Compound; Space group; Theory; Result
Fr₂KRhF₆; Fm3̄m; r2SCAN meta-GGA; "mean Bader effective charge QB of Fr 0.94 e; mean Bader effective charge QB of K 0.89 e; mean Bader effective charge QB of Rh 1.65 e; mean Bader effective charge QB of F -0.74 e"
FePdSbO₆; P3̄1c; r2SCAN+U; K0 189 GPa